DFT results

## NbPtS2TeSe (space group P1)
GAM results
remark: doubtful: it includes the strain energy of another functional's geometry
mixing energy relative to NbPtS2Se2 and NbPtS2Te2 in the Cm structure: 0.597 meV per atom